Computed values

At the TM level, cubic Ti₃GeO (space group No. 221) (lattice parameters set to Ti₃PbO values) shows a calculated energy band gap of 0.00 eV.